Task: estimate the vdW-DF-cx result for Ba2SrI6 (P-62m).
Answer: V/N 38.7 Å³/atom